PET-OMAD-S (machine-learned potential) gives palladium at the tantalum position (Pd_{Ta}) in D022 tantalum trialuminide (1 in every 9 substituted) a ΔE_sub of -0.07 eV.
GAM gives lutetium at the magnesium position (Lu_{Mg}) in magnesium metagermanate ilmenite (1 in every 8 substituted) (remark: doubtful: it includes the strain energy of another functional's geometry) a ΔE_sub of 0.77 eV.
BEEF-vdW gives niobium at the zirconium position (Nb_{Zr}) in Zr₂N₂Te (P3̄m1) (1 in every 12 substituted) (remark: doubtful: it includes the strain energy of another functional's geometry) a ΔE_sub of 1.96 eV.
r2SCAN meta-GGA predicts that Zr substituting for Hf in CuBiHfS4 (Imma) (1 in 4) has a ΔE_sub of -0.06 eV.
rev-vdW-DF2 gives Ga substituting for Zn (site 1 of 2) in ZnAs2 (P21/c) (1 in 16) (remark: doubtful: it includes the strain energy of another functional's geometry) a ΔE_sub of 0.21 eV.
HSE06 hybrid DFT predicts that indium at the aluminum position (In_{Al}) (next to 1 As and 3 Sb) in Al₄PAsSb₂ (P3m1) (1 in every 36 substituted) (remark: doubtful: it includes the strain energy of another functional's geometry) has a ΔE_sub of 0.56 eV.
DFT (PBEsol) gives gallium at the cobalt position (Ga_{Co}) (9-fold site) in HfCoAl (P31m) (1 in every 9 substituted) a ΔE_sub of -0.04 eV.
DFT (PBEsol) gives Ta substituting for Ba in rhombohedral BaBiO3 (R-3) (1 in 8) a ΔE_sub of -1.43 eV.
DFT-LDA gives lanthanum at the tungsten position (La_{W}) in WAlO₄ (Cmmm) (1 in every 4 substituted) (remark: doubtful: it includes the strain energy of another functional's geometry) a ΔE_sub of -1.13 eV.
SevenNet-l3i5 (machine-learned potential) predicts that sulfur at the oxygen position (S_{O}) in niobium monoxide (Pm3̄m) (1 in every 12 substituted) has a ΔE_sub of 3.44 eV.
HSE06 hybrid DFT predicts that lead at the indium position (Pb_{In}) in Au₆In (P4/mmm) (1 in every 4 substituted) has a ΔE_sub of 0.96 eV.
optB86b-vdW predicts that hafnium at the cadmium position (Hf_{Cd}) in cadmium cyanamide (R3̄m) (1 in every 8 substituted) (remark: doubtful: it includes the strain energy of another functional's geometry) has a ΔE_sub of -1.76 eV.